DFT results

Compound & Space group & Method & Remark & Result \\
\hline
Nb$_2$V$_3$P$_2$ & C2/m & r²SCAN & - & density of states at the Fermi level 0.77 per eV per atom \\
Bi$_2$V$_3$S$_6$ & P6$_3$/mcm & r²SCAN & - & n(S 3p) per atom summed over filled states 4.5; band center ε_3p − E$_F$ of occupied S states -3.79 eV \\
K4MnNp3O12 & Im-3m & r2SCAN+U & - & n(Np 5f) per atom summed over filled states 3.6; occupied Np 5f band center relative to the valence band maximum -1.64 eV; n(O 2p) per atom summed over filled states 4.6; occupied O 2p band center relative to the valence band maximum -2.31 eV \\
Lu2Nb2O7 & Fd-3m & HSE & - & calculated VBM–CBM gap 1.12 eV \\
RhZnAl$_3$ & P2$_1$/c & r²SCAN & - & colour parameter L* 80; redness (a*) -2; color parameter b* -1; chroma (C*$_{ab}$) 2 \\
Sc$_2$Pt$_2$Sn & P4/mbm & r²SCAN & - & cell volume per atom 19.0 Å3/atom \\
Pd4CuZn5 & P4/mmm & r²SCAN & - & modulus of rigidity (G) 51.1 GPa; elastic modulus (E) 138 GPa; Poisson's coefficient ν 0.35; mass density 9.94 g/cm3; hydrostatic bulk modulus 155 GPa; universal anisotropy index A^U 2.7 \\
RbTl$_4$F$_{12}$ & Im$\bar{3}$m & r²SCAN & - & mean Rb Bader volume 23.4 Å³; mean Tl Bader volume 16.4 Å³; mean F Bader volume 16.5 Å³ \\
C$_{11}$H$_{17}$N$_3$O$_3$ & Pc & r2SCAN+rVV10 & - & enthalpy of formation -0.31 eV per atom \\
La$_2$HgO$_4$ & C2/m & r²SCAN & - & distance between the nearest mercury and oxygen atoms 1.98 Å; distance between the nearest lanthanum and oxygen atoms 2.37 Å \\
Y2ZrSb3 & I4/mmm & r2SCAN+rVV10 & - & interband imaginary permittivity ε″ at 3 eV 12; interband imaginary permittivity ε″ at 5 eV 9.0 \\
C$_{12}$H$_{14}$N$_4$O$_4$ & P$\bar{1}$ & r2SCAN+rVV10 & - & cell volume per atom 8.6 Å3/atom \\
Sr$_2$ScSbO$_6$ & I4/m & r²SCAN & - & cell volume per atom 13.0 Å3/atom \\
γ-brass Fe$_2$Zn$_{11}$ & - & r²SCAN & - & average Bader charge of Fe -0.03 e; average Bader charge of Zn 0.01 e \\
CaPd6Ag5 & Immm & r²SCAN & - & enthalpy of formation -0.20 eV per atom \\
Y$_4$Pd$_3$ & R$\bar{3}$m & r²SCAN & - & interband imaginary permittivity ε″ at 0.5 eV 80; interband imaginary permittivity ε″ at 0.75 eV 61; interband imaginary permittivity ε″ at 1 eV 27; interband imaginary permittivity ε″ at 1.25 eV 17; interband imaginary permittivity ε″ at 1.5 eV 12; interband imaginary permittivity ε″ at 2 eV 8.7 \\
CH$_6$Br$_3$CaN$_3$ & Pnma & r2SCAN+rVV10 & - & principal component of the electric field gradient at the calcium site 0.99 ×10²¹ V/m²; electric field gradient asymmetry η at the calcium nucleus 0.83; magnitude of e²qQ/h at the Ca site 0.979 MHz; frequency of the uppermost Ca NQR line 0.194 MHz; principal component of the electric field gradient at the carbon site 2.75 ×10²¹ V/m²; electric field gradient asymmetry η at the carbon nucleus 0.02 \\
NiTh(PO4)2 & P-3m1 & r2SCAN+U & - & formation energy relative to the convex hull 38 meV atom⁻¹; mass density 5.31 g/cm3; heat of formation with spin-orbit effects included -2.777 eV per atom \\
Y$_5$ScIr$_6$ & Cmmm & r²SCAN & - & modulus of rigidity (G) 49.0 GPa; elastic modulus (E) 132 GPa; Poisson's coefficient ν 0.35; mass density 11.7 g/cm3; hydrostatic bulk modulus 144 GPa; universal anisotropy index A^U 0.47 \\
Hf$_2$Ta$_2$Ru & I4/mmm & r²SCAN & metallic, and in good metals electrons carry most of the heat & carrier thermal conductivity LσT at 300 K calculated with PBEsol 15 W/(m·K); bulk-to-shear modulus ratio 2.39; speed of longitudinal sound waves 4.22 km/s; v$_t$ 2.19 km/s; Debye-averaged speed of sound 2.45 km/s; T$_{Debye}$ 277 K; minimum lattice contribution to the thermal conductivity 0.69 W/(m·K) \\
NaBa$_2$TcN$_4$ & Pmmn & r²SCAN & - & CBM effective mass 0.81 mₑ \\
CoGe (cobalt monogermanide) & P6$_3$/mmc & r²SCAN & - & elastic stiffness constant C$_{11}$ 211 GPa; elastic stiffness constant C$_{12}$ 155 GPa; elastic stiffness constant C$_{13}$ 133 GPa; elastic stiffness constant C$_{33}$ 291 GPa; elastic stiffness constant C$_{44}$ 139 GPa \\
Cs$_2$SeF$_6$ & P$\bar{3}$m1 & r²SCAN & - & bulk-to-shear modulus ratio 2.06; speed of longitudinal sound waves 3.00 km/s; v$_t$ 1.63 km/s; Debye-averaged speed of sound 1.82 km/s; T$_{Debye}$ 203 K; minimum lattice contribution to the thermal conductivity 0.49 W/(m·K) \\
K$_3$IO$_5$ & P4/nmm & r²SCAN & - & calculated VBM–CBM gap 2.03 eV \\
CuMnSnTe$_3$ & P2$_1$/m & r2SCAN+rVV10 & - & magnetization M 0.71 μB/atom \\
Cs$_3$Y$_2$BiTe$_6$ & C2/m & r2SCAN+rVV10 & - & cell volume per atom 39.5 Å3/atom \\
Ba$_2$PtUS$_6$ & I4/m & r2SCAN+rVV10 & - & formation energy relative to the convex hull 67 meV atom⁻¹; atomization energy per atom 5.12 eV per atom; mass density 6.04 g/cm3; heat of formation with spin-orbit effects included -1.634 eV per atom \\
SrMg$_2$Ga$_2$ & I4/mmm & r²SCAN & - & nearest-neighbour spacing d(Ga–Ga) 2.49 Å; distance between the nearest magnesium and gallium atoms 2.82 Å; distance between the nearest strontium and gallium atoms 3.45 Å \\
La3Ag3Ga & C2/m & r²SCAN & - & density of states at the Fermi level 0.87 per eV per atom \\
Cu2As2O7 & C2/m & r²SCAN & - & mean Cu spin magnetic moment including the spin polarization it induces 1 μ_B \\
La2C2Te & C2/c & r²SCAN & - & interband imaginary permittivity ε″ at 0.5 eV 44; interband imaginary permittivity ε″ at 0.75 eV 33; interband imaginary permittivity ε″ at 1 eV 13; interband imaginary permittivity ε″ at 1.25 eV 8.5; interband imaginary permittivity ε″ at 1.5 eV 6.7; interband imaginary permittivity ε″ at 2 eV 8.8 \\
Rb$_2$MgNiF$_6$ & P4/mmm & r2SCAN+U & - & calculated VBM–CBM gap 5.37 eV \\